Simulation summary

optB88-vdW predicts that Zr$_5$NbC$_5$ (C2/m, #12) (+1.5% uniaxial strain along [001]) has an electronic DOS in a window of about ±0.4 eV centered on the Fermi energy of 0.344 states/eV per atom.

r²SCAN gives Mn$_2$FePt$_9$ (P$\bar{3}$m1, #164) an electronic DOS in a window of about ±0.4 eV centered on the Fermi energy of 0.625 states/eV per atom, a near-E$_F$ spin polarization of 9.24 % and a largest atomic spin magnetic moment of 4.147 μ_B.

GGA-PBEsol predicts that Au$_9$CuAg$_2$ (Cmmm, #65) (at 4 GPa) has an electronic DOS in a window of about ±0.4 eV centered on the Fermi energy of 0.269 states/eV per atom.

r²SCAN predicts that TaNbZn$_4$Tl$_2$ (P4/mmm, #123) (-0.5% biaxial strain in the (110) plane) has an electronic DOS in a window of about ±0.4 eV centered on the Fermi energy of 0.265 states/eV per atom, an E$_{strained}$ − E$_{unstrained}$ of 0.653 meV/atom and an average in-plane stress (tensile positive) of -1.183 GPa.